Compound; Symmetry; System; Functional; Remark; Result; experiment
AgHgPSe4; Pc; -; PBEsol; -; electron effective mass 0.10 electron masses; -
In2Ga2AlAs2Sb3; Cm; -; r2SCAN; -; formation energy -0.30 eV per atom; -
BaPdInSn; R3m; -; PBEsol; -; volume 28.4 Å³ per atom; -
Tl2ZrCl4IBr; Cm; -; WC; doubtful; hole mass (harmonic mean over directions) 1.268 m_e; -
NaBiHf2O6; Imm2; -1% uniaxial strain along [001]; HSE06; -; theoretical band gap 4.23 eV; -
Zr4RuRh; P4/mmm; -; SevenNet-0 (machine-learned potential); -; "elastic constant C44 6.73 GPa; Poisson's ratio (Hill average) 0.450; longitudinal speed of sound in a polycrystal 4.087 km/s; transverse speed of sound in a polycrystal 1.236 km/s; elastic Debye temperature 155.4 K"; -
SbS2; C2/m; -; HSE06+D3(BJ); -; lowest optical phonon at the zone centre (negative if imaginary) 45.70 cm⁻¹; -
AgCuZnSiS4; I-4; -; HSE03+SOC; -; bulk modulus 72 GPa; -
W2TiSi2C5; R3m; +3% uniaxial strain along [0001]; r2SCAN; -; mean transverse strain -0.686 %; -
Y6AsPS4; C2/m; -; r2SCAN; -; formation energy -2.19 eV per atom; -
10H-silicon carbide; P3m1; -0.5% uniaxial strain along [0001]; PBE0-1/3; -; theoretical smallest direct gap 5.515 eV; unstrained SiC (cubic, F-43m): smallest direct gap 6.0 eV (300 K)
ZrRhBi; F-43m; +1% biaxial strain in the (001) plane; PBEsol; doubtful; static dielectric constant 26.0; -
BaHgAsH; P4/nmm; -1.5% biaxial strain in the (001) plane, other dimensions held; HSE03; "doubtful: it relaxed to a cell whose proportions differ from the given one's by over 8%; without LO-TO splitting"; highest zone-center phonon 787 cm⁻¹; -
Ag2PbS3; Cmc21; -; r2SCAN; -; volume 25.5 Å³ per atom; -
CoTeI; Pmmn; at 2 GPa; r2SCAN; -; density of states within about 0.2 eV of the Fermi level 0.373 states/eV per atom; -
BaPt2As; I-42d; -; HISS; doubtful; density of states within about 0.2 eV of the Fermi level 0.189 states/eV per atom; -